H/Ge(111) with one H atop every surface Ge atom, recoil ejection of Ge from the surface, 0 K, 1.25 nm² cell, one trajectory: Ge kicked outward along the normal with 11.12 eV, 4 Ge-Ge bonds to the surface, 2.34 Å below the topmost atom by r2SCAN molecular dynamics => restoring force on Ge at 9.72 fs 2.95 eV/Å, restoring force on Ge at 20.49 fs 1.79 eV/Å, restoring force on Ge at 29.98 fs 0.91 eV/Å, restoring force on Ge at 41.74 fs 1.34 eV/Å, restoring force on Ge at 54.09 fs 2.57 eV/Å, restoring force on Ge at 65.04 fs 3.01 eV/Å